Computed values

At the HSE06@PBE level, a (110) film of MgO (about 8 Å thick) shows an ionization energy of 6.78 eV.

According to GGA-PBE, the (112̄0) surface of rhombohedral HfSiC₂ in R3m, No. 160 (thickness t = 8.2 Å) has an ionization energy of 3.76 eV.

At the HSE06@PBE level, an isolated sheet of monoclinic LiAuI₄ in P2₁/c, No. 14 (thickness 1 layer) shows an ionization energy of 6.66 eV.

At the rev-vdW-DF2 level, an isolated sheet of ScSb₂Se₄Br shows an ionization energy of 5.37 eV.

At the GGA-PBE level, the (110) surface of cubic diamond (C) (H-capped slab of thickness 11.4 Å) shows an ionization energy of 3.06 eV.

According to HSEsol, a neutral Te vacancy in a sheet of Sb2SeTe2 (35-atom cell) has an ionization energy of 4.91 eV.

At the GGA-PBE level, a sheet of MoSeTe in P63mc (1 layer) (remark: doubtful) shows an ionization energy of 4.74 eV.

According to r²SCAN, the (001) surface of B1 CaSe (thickness t = 8.8 Å) has an ionization energy of 4.98 eV.

According to LDA, the (112̄0) surface of rhombohedral ZrSiC₂ in R3m, No. 160 (thickness t = 9.9 Å) has an ionization energy of 3.88 eV.

At the HSEsol level, the (112̄0) surface of trigonal SnGe₂Se₂Te in P3m1, No. 156 (thickness t = 6.2 Å) shows an ionization energy of 5.22 eV.

At the LDA level, an isolated sheet of orthorhombic BP in Fmm2, No. 42 (thickness 1 layer) shows an ionization energy of 5.26 eV.

According to GGA-PBE, the (112̄0) surface of rhombohedral ordered Mg₀.₅Zn₀.₅O in R3m, No. 160 (thickness t = 4.9 Å) has an ionization energy of 5.48 eV.

According to HSE, an isolated sheet of GaS has an ionization energy of 6.73 eV.

According to vdW-DF-cx, an isolated sheet of rhombohedral InS in R3m, No. 160 (4L) (remark: doubtful) has an ionization energy of 5.98 eV.

At the PBE0@PBE level, an isolated sheet of monoclinic ordered WS₁.₅Se₀.₅ in C2/m, No. 12 (2L) shows an ionization energy of 6.07 eV.

According to GGA-PBE, the (100) surface of tetragonal ZrO₂ (thickness t = 10.8 Å) has an ionization energy of 6.01 eV.

At the GGA-PBE level, the (11-20) surface of K2ClBr in R-3m (6.9 Å film) shows an ionization energy of 5.49 eV.

According to LDA, the (101) surface of tetragonal Li₂PdH₄ in I4/mmm, No. 139 (thickness t = 7.4 Å) has an ionization energy of 5.58 eV.

According to HSE06@PBE, the (11-20) surface of InAlPAs in R3m (8.2 Å film) has an ionization energy of 5.66 eV.

According to r²SCAN, an isolated sheet of monoclinic ordered W₀.₅Mo₀.₅O₂ in Cm, No. 8 (2L) has an ionization energy of 6.69 eV.

At the PBEsol+D3(BJ) level, an isolated sheet of monoclinic AlSe in C2/m, No. 12 (2L) shows an ionization energy of 4.90 eV.

According to r²SCAN, a sheet of Sc4S3Se3 has an ionization energy of 6.89 eV.

According to HSEsol, the (010) surface of monoclinic YInScAlN₄ in Cm, No. 8 (thickness t = 8.8 Å) has an ionization energy of 4.82 eV.

At the LDA level, an isolated sheet of BiSbTe₃ shows an ionization energy of 5.31 eV.